{"formula": "interstitial O near the interface of amorphous Al2O3 on amorphous SiO2", "case": "3.4 Å into the amorphous Al2O3 from interface 1, bonded to 1 O + 1 Si at charge +1, bonded to 2 Si at charge -2", "xc": "r2SCAN meta-GGA", "remark": "one site in one model; shallow levels aren't counted; includes a wider rearrangement of the stack; the defect moves or rebonds away from this site", "equilibrium charge state for EF = E_VBM of a-Al₂O₃ [e]": 0.00, "stable charge state at the CBM of amorphous Al₂O₃ [e]": -2}